Simulation summary

r²SCAN+rVV10 gives a full inhibitor layer of (dimethylamino)dimethyl(3,3,3-trifluoropropyl)silane (bound by SiMe2(C2H4CF3)(NMe2) + H* → SiC5H10F3* + C2H7N) on methylated amorphous SiO2 (a model of SiOCH), with 2.8 Si-CH3 and 1.4 OH per nm² (1.45 nm² cell, 0.7 molecules per nm²) (remark: another form might fill its gaps; one patch of a glass that a learned potential made; the slab may have a lower form) a highest occupied level of the slab (relative to vacuum) of -7.08 eV and a lowest unoccupied level of the slab (relative to vacuum) of -1.15 eV. r²SCAN+rVV10 gives the etch step (*Si)3Si(OH) + HCl(g) → (*Si)3SiCl + H2O(g) (HCl replacing OH) on Si(111), with one OH on each top Si atom (1.15 nm² cell) (remark: its k-points omit Γ, so the gap may be too wide) a highest occupied level of the slab (before the step, relative to vacuum) of -4.56 eV, a lowest unoccupied level of the slab (before the step, relative to vacuum) of -3.26 eV, a highest occupied level of the slab (after the step, with any gaseous product gone, relative to vacuum) of -4.80 eV and a lowest unoccupied level of the slab (after the step, with any gaseous product gone, relative to vacuum) of -3.49 eV.